aqueous-phase ligand substitution step [SnCl2(OH)4]²⁻ + H⁺ + Cl⁻ ⇄ [SnCl3(OH)3]²⁻ + H2O
functional: DLPNO-CCSD(T)/CBS//B3LYP-D4 plus ωB97M-V/SMD solvation with no outer waters and a literature proton hydration energy
remark: not checked against measurements, and ωB97M-V/SMD's mean absolute error on binding constants is 8.1 log units
log10 of the equilibrium constant at 25 °C: 12.9

the reaction HF* + O* → OH* + F* on Co(0001)
functional: harmonic transition-state theory on rev-vdW-DF2
remark: this method missed its lab check on barriers; a lower minimum lies just before the saddle
log10 of the forward rate constant in s⁻¹ (200 °C, per site at unit coverages): 13.0
log10 of the forward rate constant in s⁻¹ (300 °C, per site at unit coverages): 12.9
log10 of the forward rate constant in s⁻¹ (400 °C, per site at unit coverages): 12.6

[Zr(C2H3O2)(OH)3(H2O)2] in aqueous solution, distorted octahedral, singlet, ligand bound by 1 carboxyl O; ligand, in any protonation state: acetate
functional: ωB97M-V/SMD//B3LYP-D4 with no outer waters
HOMO energy: -10.503 eV
LUMO energy (may be a diffuse state): 0.612 eV
continuum solvation energy: -156.1 kJ/mol
dipole moment: 9.89 D

N2H4* → 2 NH2* on Ru(10-11)
functional: harmonic transition-state theory on optB88-vdW//rev-vdW-DF2
remark: the same calculation in rev-vdW-DF2 missed its lab check on barriers
log10 of the forward rate constant in s⁻¹ (200 °C): 10.3
log10 of the forward rate constant in s⁻¹ (300 °C): 10.8
log10 of the forward rate constant in s⁻¹ (400 °C): 11.1
log10 of the backward rate constant in s⁻¹ (300 °C, per site at unit coverages): -8.4
log10 of the reaction probability per collision from the gas (300 °C): 0.0

NH3 adsorbed on bare β-Ga2O3(010), coverage 0.73 per nm², intact
functional: RPA+rSE@PBEsol//r2SCAN+rVV10
remark: the surface is metastable, as it has a lower form
adsorption energy (negative if bound): -1.90 eV

an isolated pair of neutral Cr and Br atoms, lowest electronic state found, spin-unrestricted
functional: scalar-relativistic r2SCAN
expectation value of S² (0.6 Å apart): 0.76
expectation value of S² (0.7 Å apart): 3.76
expectation value of S² (0.8 Å apart): 3.76
expectation value of S² (0.9 Å apart): 3.76
expectation value of S² (1 Å apart): 3.77
expectation value of S² (1.1 Å apart): 8.76

otherwise clean Si(001)-2×1, reaction AsH2* → AsH* + H* (decomposition of an adsorbed fragment; the group's H moves to a surface Si atom that is bonded to its site, and its As atom bonds to a surface Si atom that is bonded to its site) at neighbouring atoms of two dimers in one row (Si-AsH2 and Si-H), 2.36 nm² cell
functional: transition-state theory on rev-vdW-DF2//r2SCAN+rVV10
remark: r2SCAN+rVV10 missed its lab check on barriers; a state with two lone dangling bonds may have a lower, spin-polarized form; the reference surface isn't in its lowest form
log10 of the rate constant of crossing the barrier in s⁻¹ (400 °C): 10.8
log10 of the rate constant of crossing the barrier in s⁻¹ (600 °C): 11.2
log10 of the rate constant of crossing the barrier in s⁻¹ (800 °C): 11.4
log10 of the rate constant of crossing the barrier in s⁻¹ (1000 °C): 11.6

AlCl3 adsorbed on Rh(111)
functional: rev-vdW-DF2
remark: this method missed its lab check; some starts fell apart, so it may be short-lived
adsorption energy (negative if bound): -2.13 eV
formation energy (against Al(s), HCl(g) and H2(g)): -5.13 eV